Calculated properties

Formula; System; Method; Remark; Vacuum level at the polarization's positive face minus that at its negative face [eV]
Pca2_1 ZrO₂ (001) slab in vacuum (6 cation layers); polar axis c, with 2 NH3 taken up on each face per 27 Å² cell, faces named by its polarization as cut; r2SCAN on r2SCAN+rVV10 geometries; "not checked against measurements; the film left that phase as it relaxed, and what it became depends on the search; sensitive to the arrangement of H"; 0.00
Pca2_1 Hf₀.₅Zr₀.₅O₂ (101) slab in vacuum (8 cation layers); polar axis c, Hf and Zr in alternate planes, with 1 HCl taken up on each face per 37 Å² cell; r2SCAN on r2SCAN+rVV10 geometries; "not checked against measurements; it may have no barrier to the lower form; sensitive to the arrangement of H; only metastable"; -1.94
Pca2_1 HfO₂ (101) slab in vacuum (8 cation layers); polar axis c, with 4 H2O taken up on each face per 36 Å² cell; LDA on r2SCAN+rVV10 geometries; "not checked against measurements; it may have no barrier to the lower form; some molecules are loosely bound and turn easily; sensitive to the arrangement of H; only metastable"; -1.12